Calculations on an O vacancy holding one H (charge 0; as H on metal; the missing O was bonded to 3 Ga; nearest metals Ga at 1.7 Å, Ga at 2.0 Å, Ga at 2.2 Å, Ga at 3.0 Å and Ga at 3.4 Å) in non-crystalline Ga2O3 with r²SCAN (remark: not checked against measurements; a learned potential made the glass; this form is never the stable one in HSE06) yield a standard deviation of the whole ESR pattern from In, Ga and H hyperfine splittings of 73.6 mT, a standard deviation of the whole ESR pattern from In, Ga and H hyperfine splittings (without the nucleus that adds most) of 45.5 mT and a participation ratio of the spin (as a share of a cell of about 180 atoms) of 0.050. With rev-vdW-DF2, we obtain for the band of the antisymmetric Si-N stretch of NH bonded to two Si (one mode per cell) at the reacting site after the step N-H* + SiMe2(NMe2)2 → N-SiMe2(NMe2)* + HNMe2 on β-Si3N4(0001) with surface densities of 6.0 nm⁻² for NH2 and 6.0 nm⁻² for NH (1.5 nm² cell) (remark: the product may have lower forms) a mean length of the stretching bonds of 1.731 Å. Calculations on the gas-phase dissociative ionization e⁻ + SiOI2 → SiOI + I⁺ + 2 e⁻ with r²SCAN-D4//ωB97X-D3(BJ) (remark: not checked against measurements) yield a thermochemical threshold energy at 0 K of 13.03 eV. With B2GP-PLYP-D3(BJ)//ωB97X-D3(BJ), we obtain for gaseous Si(OH)2(OEt)2 (name: diethoxydihydroxysilane) (remark: not checked against measurements) a vertical ionization energy of 10.31 eV and an adiabatic ionization energy of 9.62 eV. With r²SCAN, we obtain for wurtzite AlN with Nd on 4.17% of the cation sites (stress-free, one quasi-random Al46Nd2N48 cell) (remark: not checked against measurements) a lattice constant a of 3.141 Å and a lattice constant c of 5.028 Å. Calculations on a C atom (bonded to 3 H and O) of intact adsorbed MeOH on amorphous InGaZnO4 with 6.9 OH per nm² (coverage 0.86 per nm²) with r²SCAN ΔSCF on r²SCAN+rVV10 geometries (remark: not checked against measurements; one small patch, and a learned potential made the glass; the surface is metastable, as it has a lower form; at best metastable, as a reacted form is lower) yield a core-level C 1s binding-energy shift (relative to C bonded to 3 H and O in gaseous MeOH) of -0.76 eV, an initial-state part of the C 1s shift (relative to C bonded to 3 H and O in gaseous MeOH) of 0.73 eV and a final-state (screening) part of the C 1s shift (relative to C bonded to 3 H and O in gaseous MeOH) of -1.49 eV. With optB88-vdW//rev-vdW-DF2, we obtain for the reaction Mo(N(CH3)2)4(g) + 3 (CH3)3CNH2(g) → Mo(s) + 3 CH3C(CH2)CH3(g) + HN(CH3)2(g) + 6 HCN(g) + 10 H2(g) (remark: this method missed its lab check, putting depositions too far uphill) an electronic reaction energy of 13.63 eV, a reaction free energy with each gas at 1 bar (200 °C) of 0.17 eV, a reaction free energy with each gas at 1 bar (300 °C) of -2.07 eV and a reaction free energy with each gas at 1 bar (400 °C) of -4.34 eV. Calculations on a freestanding (111)-oriented HfO2 thin film 3 cation layers thick, cut from the ferroelectric orthorhombic Pca2_1 phase (polar axis c, with 1 × (OH⁻ added on the positive face and H⁺ added on the negative face) per 45 Å² cell) with one-shot HSE06 on r²SCAN+rVV10 orbitals and geometries (remark: not checked against measurements) yield a surface energy (mean of both faces, relative to the crystal and free H2O at 0 K) of 0.98 J/m², an energy relative to the bulk monoclinic (P21/c) phase and free H2O at 0 K of 528.9 meV per cation, an energy of the crystal that it was cut from relative to the bulk monoclinic (P21/c) phase of 71.9 meV per cation and an energy change from the bare film (per pair of charges put on the faces, taking up H2O, negative if favorable) of -1.747 eV. With PBE0-D3(BJ)//ωB97X-D3(BJ), we obtain for the F-loss channel forming CrF⁻ in DEA to gaseous CrF2 (remark: not checked against measurements) a thermochemical threshold energy at 0 K of 4.25 eV. Calculations on the gas-phase dissociative ionization e⁻ + AlMe(OiPr) → AlMe⁺ + OiPr + 2 e⁻ with ωB97M-V//ωB97X-D3(BJ) (remark: not checked against measurements) yield a thermochemical threshold energy at 0 K of 11.00 eV. With HSE06 on r²SCAN geometries, we obtain for an O atom (bonded to 3 In and 1 Zn; 3.71 Å from the defect) at an O vacancy (charge +2; the missing O was bonded to 3 In; nearest metals In at 2.3 Å, In at 2.5 Å, In at 3.0 Å, In at 3.2 Å and In at 3.3 Å) in amorphous In-Ga-Zn oxide (In:Ga:Zn = 5:1:6) (remark: such values missed their lab check; a learned potential made the glass; includes a lasting rearrangement of the glass) a quadrupole coupling C_Q of ¹⁷O of -1.50 MHz. Calculations on a neutral Zn atom on Ga's site in clean (001) surface of GaAs in the c(4×4)β structure (1.28 nm² cell) with rev-vdW-DF2//r²SCAN+rVV10 (remark: r2SCAN+rVV10 missed its lab check; may include the trapping of the dopant's carrier) yield a segregation energy from the ninth atomic layer to the third atomic layer (negative if favourable) of 0.00 eV, a segregation energy from the ninth atomic layer to the fifth atomic layer (negative if favourable) of 0.08 eV and a segregation energy from the ninth atomic layer to the seventh atomic layer (negative if favourable) of 0.01 eV. Calculations on the CBrI + Cl channel of gas-phase CClBrI dissociation with CCSD(T)//ωB97X-D3(BJ) (remark: not checked against measurements) yield a bond dissociation energy at 0 K of 2.93 eV. With HSE06, we obtain for the N_Si-F_i associate in Si-I (in its lowest form at each charge) a lowest principal value of the elastic dipole (positive if it expands the crystal) (charge 0) of -16.9 eV, a middle principal value of the elastic dipole (positive if it expands the crystal) (charge 0) of -15.1 eV and a highest principal value of the elastic dipole (positive if it expands the crystal) (charge 0) of 14.2 eV. Calculations on a Zn atom (neighbours O at 1.89, 1.95 and 2.01 Å; H at 1.71 Å; nearest metal Zn at 2.75 Å; 1.71 Å from the defect) at an O vacancy holding two H (charge 0; as two H on metals; the missing O was bonded to 1 In and 3 Zn; nearest metals Zn at 2.0 Å, Zn at 2.1 Å, In at 2.4 Å, Zn at 2.6 Å and Zn at 2.6 Å) in amorphous InZnO_x (In/Zn = 1/5) with HSE06 on r²SCAN geometries (remark: such values missed their lab check; a learned potential made the glass; the sign means little, as η is near 1) yield a quadrupole coupling C_Q of ⁶⁷Zn of -15.9 MHz and a field-gradient asymmetry η of 1. Calculations on the C–Cu pair (neutral atoms, isolated) (lowest electronic state found, relative to the separate atoms) with scalar-relativistic Hartree-Fock (remark: not checked against measurements) yield an interaction energy (0.4 Å apart) of 704.0 eV, an interaction energy (0.45 Å apart) of 509.2 eV, an interaction energy (0.5 Å apart) of 363.3 eV, an interaction energy (0.6 Å apart) of 187.1 eV, an interaction energy (0.7 Å apart) of 102.0 eV and an interaction energy (0.8 Å apart) of 58.85 eV.